Calculations on substitutional Si on the Zr site at a prismatic ⟨a⟩ edge dislocation in Zr in P63/mmc (b = 1/3⟨11-20⟩, ξ ∥ [0001], gliding on (1-100), periodic images of the defect 10.2 Å apart along the line) with PBEsol yield a dNN(Si) in the bulk of 3.04 Å and a q_Löwdin(Si), bulk of -0.38 e. Calculations on Si on Sb's site at the Sb core of the 30° Shockley partial in GaSb in F-43m (Burgers vector 1/6⟨112⟩, line along ⟨110⟩, glide plane (111), core structure: glide set, with its core atoms paired along the line, one defect per 17.3 Å of line) with r2SCAN yield a nearest-neighbor distance of Si at the dislocation core, charge state -1 of 2.39 Å, a Loewdin partial charge of the silicon atom at the dislocation core, for overall defect charge -1 of 0.01 e, a distance of the lowest-energy site from the dislocation core centre, charge state -1 of 1.2 Å and an excess Voronoi volume of its most stable site in the clean dislocation core, for charge state -1 of 8.7 %. Calculations on C-site Si at the C-core Frank partial dislocation of vacancy character in CSi in P63mc (4H polytype, b = 1/4[0001], line direction ⟨11-20⟩, fault plane (0001), lowest-energy core found, one defect every 12.3 Å along the line) with r2SCAN yield a distance between silicon and its closest atom in the bulk, charge 0 of 2.15 Å, a net charge on the silicon atom from Löwdin population analysis, for the bulk defect with total charge 0 of -0.21 e and a relaxation volume Ω_rel in the bulk for charge state 0 of 15.7 Å³.